DFT results

## an α-In2Se3-type monolayer of GaInSSe2 (Se-Ga-S-In-Se from the bottom), the polar form is the one with its fourfold metal below, uniform polarization reversal at fixed lattice, starting with the fourfold metal below and sixfold above, s is the path length over all atoms
r2SCAN+rVV10 results
remark: not checked against measurements
out-of-plane offset of the central anion from the metals' mean height, positive upward, at s = 4.24 Å: -0.45 Å